r2SCAN+rVV10 run on uncovered (0001) face of cobalt, O atom (in ClMoO2; bonded to Mo, and to 3 Co of the surface) of reacted MoO2Cl2 (split into ClMoO2 (on Co) and Cl (on Co)), adsorbate coverage of 1.19 per nm² (remark: other products may be lower) finished: O-Mo bond distance = 1.88 Å, minimum O–Co bond distance to the substrate = 2.03 Å, max. O-Co bond length (adsorbate-substrate) = 2.18 Å, z coordinate relative to the highest non-hydrogen atom of the slab without adsorbate = 1.5 Å
PBE0-D3(BJ)//ωB97X-D3(BJ) run on the gas-phase dissociative ionization e⁻ + BH3(NH3) → BH3⁺ + NH3 + 2 e⁻ (remark: not checked against measurements) finished: thermodynamic energy threshold E_thr at 0 K = 13.03 eV